Computed values

At the r²SCAN+rVV10 level, a Xe atom (in FXe; bonded to F, and to O of the surface) of reacted XeF2 (split into FXe (on O) and F (on Zn)) on fluorinated wurtzite ZnO(10-10) (F coverage 11.9 nm⁻²) (coverage 0.75 per nm²) (remark: the surface is metastable, as it has a lower form; other products may be lower) shows a Xe-F bond distance of 1.99 angstrom, a d(Xe–O_surf) of 2.15 angstrom and a height z (z = 0 at the top heavy atom of the adsorbate-free surface) of 0.6 angstrom.